First-principles data

We ran r2SCAN+rVV10 on C6H18N8O6S2 (P-1) and found that its carbon 2p occupation number per atom is 1.8, its occupied C 2p band centre relative to the VBM is -6.34 eV, its hydrogen 1s occupation number per atom is 0.4, its occupied H 1s band centre relative to the VBM is -7.85 eV, its oxygen 2p occupation number per atom is 4.8 and its occupied O 2p band centre relative to the VBM is -3.64 eV. When (NH4)2Nd2(CO3)(C2O4)3·2H2O (P-1) is calculated with r2SCAN+rVV10, the carbon 2p occupation number per atom is 1.8, the occupied C 2p band centre relative to the VBM is -6.34 eV, the oxygen 2p occupation number per atom is 4.7 and the occupied O 2p band centre relative to the VBM is -3.33 eV. When Ru3Ti2Ge (Cmmm) is calculated with r2SCAN meta-GGA, the titanium 3d occupation number per atom is 2.7, the normalized first moment of the occupied Ti 3d projected density of states about E_F is -2.97 eV, the ruthenium 4d occupation number per atom is 7.4, the normalized first moment of the occupied Ru 4d projected density of states about E_F is -3.11 eV, the germanium 4s occupation number per atom is 1.3 and the normalized first moment of the occupied Ge 4s projected density of states about E_F is -10.26 eV. We ran r2SCAN meta-GGA on Ga2MgBaSi (Imm2) and found that its barium 5p occupation number per atom is 5.9, its normalized first moment of the occupied Ba 5p projected density of states about E_F is -13.79 eV, its gallium 4s occupation number per atom is 1.2, its normalized first moment of the occupied Ga 4s projected density of states about E_F is -6.65 eV, its gallium 4p occupation number per atom is 2.6 and its normalized first moment of the occupied Ga 4p projected density of states about E_F is -3.03 eV.